Simulation summary

RPBE on rescaled rev-vdW-DF2 geometries gives one I-for-Al substitution 4.0 Å deep in Al$_3$Ta(110) with Al termination (remark: the same calculation in rev-vdW-DF2 missed its lab check on pure metals) a substitution energy (I taken from gaseous HI minus ½ H2, Al returned to solid Al) of 5.05 eV.
rev-vdW-DF2 predicts that As_Si in C54-TiSi$_2$(131) (Si/Ti termination, site depth 0.5 Å) (lattice constants ordered a < b < c) (remark: this method missed its lab check on pure metals) has a substitution energy (As taken from gaseous AsH3 minus 3/2 H2, Si returned to solid Si) of -1.21 eV and a segregation energy (from the like site 4.6 Å deep, negative if this site is favored) of -0.33 eV.